[PBEsol + harmonic transition-state theory on rescaled r2SCAN geometries and vibrations] Pd2Si (space group P-62m), migration of the chlorine interstitial, kick-out of Pd by Cl en route, slow direction, weak anisotropy (remark: not checked against measurements; the whole cell distorts at a saddle, so it may depend much on the cell's size; the small cell strains the saddle, raising its energy; the barrier within one plane is at rougher settings; one hop wasn't confirmed by a DFT saddle, so a barrier may be higher; a lower path may have been missed): base-10 logarithm of the diffusivity D (m²/s) at 100 °C = -37.4, base-10 logarithm of the diffusivity D (m²/s) at 400 °C = -23.7, base-10 logarithm of the diffusivity D (m²/s) at 800 °C = -17.3, activation energy for diffusion from the Arrhenius slope at 400 °C = 2.28 eV, log₁₀[D₀/(m² s⁻¹)] at 400 °C = -6.6
[r2SCAN + harmonic transition-state theory] NbSi2 (space group P6222), migration of the carbon interstitial, along the fastest diffusion direction, in the (001) plane (remark: not checked against measurements): base-10 logarithm of the diffusivity D (m²/s) at 100 °C = -21.2, base-10 logarithm of the diffusivity D (m²/s) at 400 °C = -14.6, base-10 logarithm of the diffusivity D (m²/s) at 800 °C = -11.5, activation energy for diffusion from the Arrhenius slope at 400 °C = 1.11 eV, log₁₀[D₀/(m² s⁻¹)] at 400 °C = -6.3
[PBEsol + harmonic transition-state theory on rescaled r2SCAN geometries and vibrations] an extra He atom in amorphous Ti37Al27C36, mean over cells, no tunneling (remark: not checked against measurements; a site's energy may be too low, if the glass itself settled; a cell of the glass isn't fully settled; the settled glass's own saddles weren't calculated, which makes the barrier unsure; a most stable site has a host atom moved to another place, and a lower one may have been missed; for H in metallic glasses such barriers are mostly above the measured ones; a learned potential made the glass; may be off by several orders of magnitude): decimal logarithm of diffusivity D in m²·s⁻¹ at T = 25 °C = -28.5, decimal logarithm of diffusivity D in m²·s⁻¹ at T = 100 °C = -24.1, decimal logarithm of diffusivity D in m²·s⁻¹ at T = 400 °C = -16.2
[RPBE + harmonic transition-state theory on rescaled r2SCAN geometries and vibrations] AlTi2C (space group P63/mmc), migration of the phosphorus interstitial, along [001], the slowest diffusion direction (remark: not checked against measurements; most of the impurity would be trapped at vacancies, so a measured diffusivity would be lower): base-10 logarithm of the diffusivity D (m²/s) at 100 °C = -73.6, base-10 logarithm of the diffusivity D (m²/s) at 400 °C = -43.4, base-10 logarithm of the diffusivity D (m²/s) at 800 °C = -29.4, activation energy for diffusion from the Arrhenius slope at 400 °C = 5.02 eV, log₁₀[D₀/(m² s⁻¹)] at 400 °C = -5.8
[PBEsol + harmonic transition-state theory on rescaled r2SCAN geometries and vibrations] added carbon atom in amorphous Ti35Al15N50, averaged over the simulated samples, no tunneling contribution (remark: not checked against measurements; the glass itself settled at a saddle, which makes this unsure; a most stable site has a host atom moved to another place, and a lower one may have been missed; mostly host atoms move at a saddle, so the prefactor is poor; a site's energy may be too low, if the glass itself settled; an unconverged hop may be higher; the glass itself settled at a site, which makes this unsure; for H in metallic glasses such barriers are mostly above the measured ones; a learned potential made the glass; may be off by several orders of magnitude): decimal logarithm of diffusivity D in m²·s⁻¹ at T = 25 °C = -58.8, decimal logarithm of diffusivity D in m²·s⁻¹ at T = 100 °C = -48.3, decimal logarithm of diffusivity D in m²·s⁻¹ at T = 400 °C = -29.8
[r2SCAN + harmonic transition-state theory] NbB2 (space group P6/mmm), O migration by the interstitial mechanism, in the slowest direction, along [001] (remark: not checked against measurements; the real crystal is probably full of vacancies, unlike this ideal one; most of the impurity would be trapped at vacancies, so a measured diffusivity would be lower): base-10 logarithm of the diffusivity D (m²/s) at 100 °C = -24.2, base-10 logarithm of the diffusivity D (m²/s) at 400 °C = -16.2, base-10 logarithm of the diffusivity D (m²/s) at 800 °C = -12.4, activation energy for diffusion from the Arrhenius slope at 400 °C = 1.34 eV, log₁₀[D₀/(m² s⁻¹)] at 400 °C = -6.2
[r2SCAN + harmonic transition-state theory] TiSi (space group Pnma), migration of the helium interstitial, along [001], the slowest diffusion direction (remark: not checked against measurements): base-10 logarithm of the diffusivity D (m²/s) at 100 °C = -20.6, base-10 logarithm of the diffusivity D (m²/s) at 400 °C = -14.3, base-10 logarithm of the diffusivity D (m²/s) at 800 °C = -11.4, activation energy for diffusion from the Arrhenius slope at 400 °C = 1.04 eV, log₁₀[D₀/(m² s⁻¹)] at 400 °C = -6.6
[PBEsol + harmonic transition-state theory on rescaled r2SCAN geometries and vibrations] added chlorine atom in amorphous W36Si14N50, averaged over the simulated samples, no tunneling contribution (remark: not checked against measurements; a cell of the glass isn't fully settled; the settled glass's own saddles weren't calculated, which makes the barrier unsure; mostly host atoms move at a saddle, so the prefactor is poor; leaves out a cell with no converged saddle; for H in metallic glasses such barriers are mostly above the measured ones; a learned potential made the glass; may be off by several orders of magnitude): decimal logarithm of diffusivity D in m²·s⁻¹ at T = 25 °C = -77.8, decimal logarithm of diffusivity D in m²·s⁻¹ at T = 100 °C = -63.6, decimal logarithm of diffusivity D in m²·s⁻¹ at T = 400 °C = -38.4
[PBEsol + harmonic transition-state theory on rescaled r2SCAN geometries and vibrations] added nitrogen atom in amorphous Ru70Ta30, averaged over the simulated samples, no tunneling contribution (remark: not checked against measurements; the glass itself settled at a site, which makes this unsure; a most stable site has a host atom moved to another place, and a lower one may have been missed; for H in metallic glasses such barriers are mostly above the measured ones; a learned potential made the glass; may be off by several orders of magnitude): decimal logarithm of diffusivity D in m²·s⁻¹ at T = 25 °C = -32.5, decimal logarithm of diffusivity D in m²·s⁻¹ at T = 100 °C = -27.3, decimal logarithm of diffusivity D in m²·s⁻¹ at T = 400 °C = -18.1